Computed values

* Y2MnSe4 in Fd-3m, No. 227, (100) slab, terminated by half a plane of Mn, with Y2Se4 beneath, from the bulk band edges: hybrid DFT (HSE06) IP 5.95 eV
* BaH2TeO2F4 in Pmn21, (110) surface, ending in half a plane of H2F2 over F, from the bulk band edges: hybrid DFT (HSE06) IP 7.52 eV
* AuInO2 in R-3m, No. 166, (01-12) slab, O-terminated, with AuIn beneath, from the bulk band edges: DFT (r2SCAN) IP 5.16 eV
* Cu2CdSnSeS3 in Cm, No. 8, (010) slab, terminated by half a plane of CuS, with CdSnSeS beneath, from the bulk band edges: DFT (r2SCAN) IP 5.62 eV